Compound & Space group & Case & observed & Method & Remark & Result \\
\hline
La2(SeO3)3 & Pnma & - & formation enthalpy -2852.2 kJ/mol (298 K) & r²SCAN & - & formation energy per atom -2.04 eV per atom \\
orthorhombic VOF & No. 62 & temperature: 300 & - & Boltzmann equation in PET-OMat, on a structure that the potential relaxed and DFT didn't & - & mean LTC at 300 K (phonon Boltzmann equation, machine-learned force field) 9.49 W/m-K; largest principal value of the lattice thermal conductivity tensor at 300 K (machine learning interatomic potential, phonon BTE) 16.71 W/m-K; lowest directional lattice thermal conductivity at 300 K from the Boltzmann transport equation with a machine-learning interatomic potential 5.72 W/m-K; lattice thermal conductivity anisotropy ratio κ$_{max}$/κ$_{min}$ at 300 K (BTE, machine-learned potential) 2.92; isotropic average of κ$_{l}$ at 300 K in the absence of isotopic disorder (MLFF-based Boltzmann transport calculation) 9.49 W/m-K; phonon ⟨Γ/ω⟩ at 300 K (MLIP, BTE) 1.61 % \\
tetragonal TiTaRu$_{4}$AlGe & No. 123 & temperature: 300 & - & Boltzmann equation in PET-MAD, on a structure that the potential relaxed and DFT didn't & - & MLIP-BTE fraction of phonon thermal conductivity arising from intermode tunneling at 300 K 0.93 %; relative weight of the four-phonon channel in the scattering of phonons that carry heat, from MLIP-based Boltzmann transport at 300 K 6.9 %; phonon mean-free-path at a normalised accumulated thermal conductivity of 0.5 at 300 K (Peierls–Boltzmann equation, ML interatomic potential) 34.0 nm; 300 K lattice thermal conductivity (LTC) along a from the Peierls–Boltzmann equation using a machine-learned potential 18.94 W/m-K; b-axis lattice thermal conductivity at 300 K (machine-learned interatomic potential, phonon BTE) 18.94 W/m-K; c-axis κ$_{lat}$ at 300 K from Boltzmann transport with a machine-learned force field 17.00 W/m-K \\
orthorhombic LiMnF$_{3}$ & No. 62 & - & - & r2SCAN+U & - & formation energy per atom -3.03 eV per atom \\
Mg2Pt3O8 & P63mc & temperature: 300 & - & r²SCAN & - & r2SCAN-BTE phonon thermal conductivity at 300 K, maximised over all directions 23.83 W/m-K; average LTC at 300 K excluding isotope scattering, from r2SCAN Boltzmann transport calculations 18.50 W/m-K; four-phonon (4ph) share of scattering among the phonons responsible for heat transport at 300 K from the Peierls–Boltzmann equation in r2SCAN 3.3 %; Λ$_{50}$ at 300 K (phonon BTE, r2SCAN) 97.2 nm; lattice thermal conductivity along the a axis at 300 K from the Boltzmann transport equation with r2SCAN 23.83 W/m-K; b-axis lattice thermal conductivity at 300 K from the Boltzmann transport equation with r2SCAN 23.83 W/m-K \\
orthorhombic InAlO$_{3}$ & No. 33 & - & - & r²SCAN & - & shear modulus G 72 GPa; Young's modulus of elasticity 187 GPa \\
orthorhombic Cu$_{2}$PdO$_{3}$ & No. 66 & - & - & r2SCAN+U & - & magnetic moment per atom 0.00 μB/atom \\
K3CuO2 & P41212 & - & - & r2SCAN+U & - & volume per atom 20.3 A^3/atom \\
metamunirite (NaVO$_{3}$) & - & (101)-oriented surface & - & r2SCAN+rVV10 & perhaps lowered by a distortion & E$_{surf}$ 0.54 J m⁻² \\
monoclinic Tl$_{3}$LaS$_{3}$ & No. 11 & - & - & DD-RSH-CAM with spin-orbit coupling & - & calculated DD-RSH-CAM minimum direct gap minus fundamental gap 0.15 eV \\
In2SbN & Pna21 & - & - & r²SCAN & - & crystallographic density D$_{x}$ 6.48 g/cm³; ΔE vs. competing phases 158 meV per atom; atomization energy per atom 3.05 eV per atom \\
rhombohedral SrHg$_{3}$Ti$_{4}$O$_{12}$ & No. 148 & gap: HSE06, wavelength: 450, thickness: 500 & - & r2SCAN with independent particles and HSE06's gap & - & spread in the absorption edge across light polarizations 0.02 eV; α(450 nm) 0.00 per μm; maximum theoretical power conversion efficiency (PCE) of a solar absorber layer 500 nm thick 0.7 %; high-frequency dielectric constant ε$_{∞}$ in the independent-particle approximation 5.87; Abbe number (ν$_{d}$) 15.6 \\
tetragonal Hf$_{2}$ZrMoO (112) & No. 123 & - & - & GGA-PBEsol & - & E$_{surf}$ 2.40 J m⁻² \\
monoclinic Cs$_{2}$AuPO$_{4}$ & No. 12 & - & - & r²SCAN & - & high-frequency dielectric constant ε$_{∞}$ 2.59; min ω$_{opt}$(Γ) -47 1/cm; highest zone-centre vibrational frequency including the LO shift 1150 1/cm \\
antifluorite Li$_{2}$S & - & temperature: 300, grain: 20, mass of: S, mass: 16.0 & - & Boltzmann equation in the hybrid HSE06, with S's mass set to 16 & - & proportion of lattice thermal conductivity due to interband phonon tunnelling at 300 K (Boltzmann transport, HSE06, modified mass for one element) 2.15 %; relative contribution of four-phonon processes to the scattering of heat-carrying modes at 300 K, from the HSE06 Boltzmann transport equation with the atomic mass of one element modified 15.5 %; phonon mean free path at 50% cumulative lattice thermal conductivity at 300 K (BTE, HSE06, one element's mass changed) 15.4 nm; a-axis lattice thermal conductivity at 300 K (BTE, HSE06, atomic mass of one element modified) 14.50 W/m-K; lattice thermal conductivity along the b axis at 300 K from the Boltzmann transport equation in HSE06 with the atomic mass of one element changed 14.50 W/m-K; κ$_{ph}$ parallel to c at 300 K from the Peierls–Boltzmann equation at the HSE06 level, with one element assigned a different mass 14.50 W/m-K \\
rhombohedral Y$_{2}$Ru$_{3}$Ge & No. 166 & - & - & r²SCAN & - & formation energy per atom -0.48 eV per atom \\
tetragonal MgGa$_{2}$GeN$_{4}$ & No. 121 & - & - & r²SCAN & - & lattice thermal conductivity along the a axis at 300 K from the Boltzmann transport equation with r2SCAN 91.07 W/m-K; b-axis lattice thermal conductivity at 300 K from the Boltzmann transport equation with r2SCAN 91.07 W/m-K; lattice thermal conductivity κ$_{L}$ in the c direction at 300 K from the phonon BTE with the r2SCAN functional 91.73 W/m-K; Λ$_{50}$ at 300 K (phonon BTE, r2SCAN) 322.3 nm; average LTC at 300 K excluding isotope scattering, from r2SCAN Boltzmann transport calculations 99.33 W/m-K; four-phonon (4ph) share of scattering among the phonons responsible for heat transport at 300 K from the Peierls–Boltzmann equation in r2SCAN 2.4 % \\
monoclinic Mo$_{3}$O$_{6}$F$_{2}$ & No. 10 & wavelength: 555, thickness: 200 & - & r²SCAN & - & difference in reflectivity between polarization directions at a wavelength of 555 nm 15 points \\
rhombohedral CaMgTe$_{2}$ & No. 166 & - & - & r2SCAN+rVV10 & - & bulk modulus B 46 GPa \\
rhombohedral Mg$_{4}$TeSe$_{3}$ & No. 160 & - & - & G0W0@r2SCAN (with r2SCAN's spin-orbit coupling added) & - & calculated G0W0+SOC direct band gap 3.12 eV; lowest direct bandgap relative to the fundamental bandgap (one-shot GW with spin-orbit interaction) 0.00 eV \\
rhombohedral TlBiTe$_{2}$ & No. 160 & - & - & r²SCAN & - & formation energy per atom -0.34 eV per atom \\
orthorhombic Hf$_{2}$TiPt$_{3}$Zn$_{3}$ & No. 63 & - & - & r²SCAN & - & crystallographic density D$_{x}$ 13.25 g/cm³; ΔE vs. competing phases 11 meV per atom; atomization energy per atom 5.17 eV per atom; density of states at the Fermi energy 0.42 per eV per atom \\
tetragonal Hf$_{4}$Si$_{3}$AsTe$_{4}$ (001) & No. 111 & - & - & r²SCAN & - & work function φ 4.65 eV \\
monoclinic HgNO$_{2}$ & No. 14 & - & - & HSE & - & calculated min. direct gap 3.37 eV \\